formula  space group  method  result  experiment
defect chalcopyrite HgGa2Se4  I-4  r2SCAN  calculated density 5.95 g/cm³; energy above the convex hull of competing phases -31 meV/atom; crystal binding energy relative to isolated atoms 2.93 eV per atom  density 6.18 g/cm³ (defect chalcopyrite)
Y3RhSi3  C2/m  r2SCAN  calculated density 5.32 g/cm³; energy above the convex hull of competing phases -1 meV/atom; crystal binding energy relative to isolated atoms 5.54 eV per atom; DOS(EF) 0.52 per eV per atom  -
MnFeO2(OH)2  Fdd2  r2SCAN  calculated density 4.47 g/cm³; energy above the convex hull of competing phases 19 meV/atom; crystal binding energy relative to isolated atoms 4.55 eV per atom  -
Sc₅Rh₃S₁₂  R3̄  r2SCAN  calculated density 3.77 g/cm³; crystal binding energy relative to isolated atoms 5.16 eV per atom  -
Cs3Mn4Fe2Sb6  C2/m  r2SCAN  calculated density 5.21 g/cm³; DOS(EF) 0.577 per eV per atom  -
CaGe₂F₆  Fdd2  PBE  calculated density 2.06 g/cm³; energy above the convex hull of competing phases 10 meV/atom; crystal binding energy relative to isolated atoms 4.53 eV per atom  -
CaLuRu₂B₄  Pmc2₁  r2SCAN  calculated density 7.90 g/cm³; crystal binding energy relative to isolated atoms 5.99 eV per atom; DOS(EF) 0.62 per eV per atom  -
PbW₂O₇  Fmm2  r2SCAN  calculated density 8.80 g/cm³; energy above the convex hull of competing phases 141 meV/atom; crystal binding energy relative to isolated atoms 5.90 eV per atom  -
TiMo₂C₂  Cmc2₁  PBEsol  calculated density 7.72 g/cm³; DOS(EF) 0.39 per eV per atom  -
Th₃Al₂C₂  I4/mmm  r2SCAN  calculated density 8.71 g/cm³; energy above the convex hull of competing phases -2 meV/atom; crystal binding energy relative to isolated atoms 6.20 eV per atom; DOS(EF) 0.30 per eV per atom  -
PbMnO₃  R3̄m  r2SCAN+U  calculated density 7.68 g/cm³; energy above the convex hull of competing phases 51 meV/atom  -
LiSiBO₄  I4̄  r2SCAN  calculated density 2.77 g/cm³; energy above the convex hull of competing phases -8 meV/atom; crystal binding energy relative to isolated atoms 6.17 eV per atom  -
RbF₃  P2₁3  r2SCAN  calculated density 2.99 g/cm³; energy above the convex hull of competing phases 8 meV/atom; crystal binding energy relative to isolated atoms 2.40 eV per atom  -
BaAgBi  P63/mmc  PBE  calculated density 7.37 g/cm³; energy above the convex hull of competing phases -83 meV/atom; crystal binding energy relative to isolated atoms 3.00 eV per atom; DOS(EF) 0.021 per eV per atom  -
talc-1A (Mg₃Si₄O₁₀(OH)₂)  -  r2SCAN+rVV10  calculated density 2.84 g/cm³; energy above the convex hull of competing phases -16 meV/atom; crystal binding energy relative to isolated atoms 5.87 eV per atom  density 2.7 g/cm³ (talc, specific gravity)
Lu₃AuN  Pm3̄m  PBE  calculated density 12.31 g/cm³; energy above the convex hull of competing phases 105 meV/atom; crystal binding energy relative to isolated atoms 5.16 eV per atom; DOS(EF) 1.06 per eV per atom  -